Calculated properties

Task: estimate the GGA-PBEsol result for interstitial Mg in alpha-Ga2O3 in R-3c (charge +2).
Answer: Mg–O distance to the 6 nearest O neighbors 2.01 Å, Mg–O bond-stretching force constant (6 nearest O neighbours) 4.2 eV/Å², Mg–Ga distance to the 2 nearest Ga neighbors 2.38 Å and Mg–Ga bond-stretching force constant (2 nearest Ga neighbours) 8.5 eV/Å²